{"formula": "cubic Al3Au4", "sg": "Im-3m, #229", "xc": "r²SCAN", "average volume per atom [A^3/atom]": 17.2}
{"formula": "(111) orthorhombic CHf3N surface", "sg": "Fddd, #70", "xc": "r²SCAN", "E_surf [J/m^2]": 2.57}
{"formula": "rhombohedral Hg3Mo8Se16", "sg": "R3m, #160", "xc": "r2SCAN+rVV10 with the gap of HSE06, with independent particles", "n_max at 1550 nm": 3.87}
{"formula": "rhombohedral H6IrY", "sg": "R-3m, #166", "xc": "r²SCAN", "magnetization M [Bohr magnetons per atom]": 0.00}
{"formula": "orthorhombic Al2Be2O5", "sg": "C2221, #20", "xc": "r²SCAN", "calculated lowest direct bandgap [eV]": 7.06}
{"formula": "tetragonal ordered Sn0.5Si0.5O2", "sg": "I41/amd, #141", "xc": "r²SCAN", "density ρ [g/cm3]": 5.52, "energy relative to competing phases [meV atom⁻¹]": 147, "cohesive energy (E_coh) [eV/atom]": 5.51}
{"formula": "rhombohedral ScNb2MoC3H", "sg": "R3m, #160", "case": "spin-orbit: if heavy", "xc": "linear response in r2SCAN", "electron-phonon mass enhancement parameter λ": 0.64}
{"formula": "orthorhombic F7PSi", "sg": "Pmn21, #31", "xc": "r2SCAN+rVV10", "magnetization M [Bohr magnetons per atom]": 0.00}
{"formula": "tetragonal BiHMgSr", "sg": "P4/nmm, #129", "xc": "HSE06", "average volume per atom [A^3/atom]": 24.1}
{"formula": "rhombohedral C3CaGa", "sg": "R-3m, #166", "case": "spin-orbit: if heavy", "xc": "r²SCAN", "phonon-limited resistivity at room temperature along the most conductive direction (r2SCAN, with any spin-orbit correction) [micro-ohm cm]": 8.15, "ρ_max/ρ_min over directions (r2SCAN, SOC-corrected where applicable)": 11.59, "Ziman resistivity ρe-ph at T = 77 K (r²SCAN plus SOC correction, if any) [micro-ohm cm]": 1.52, "r2SCAN phonon-limited temperature coefficient of resistivity α at room temperature with any correction for spin-orbit coupling [% per K]": 0.448, "Drude relaxation time at room temperature (r2SCAN, with any spin-orbit correction) [fs]": 27.6, "r²SCAN intraband plasma frequency with spin-orbit coupling correction, if any [eV]": 3.89}
{"formula": "alpha-diplatinum silicide", "xc": "r²SCAN", "G-modulus [GPa]": 75, "Young's modulus E [GPa]": 203}
{"formula": "half-Heusler IrMnSn", "xc": "r²SCAN", "highest magnetic moment on any atom [μB]": 3.90, "Js [T]": 0.00, "magnitude of the spin polarization at the Fermi level [%]": 0.00, "ferromagnetic stabilization energy relative to the lowest competing magnetic order [meV per magnetic atom]": -175}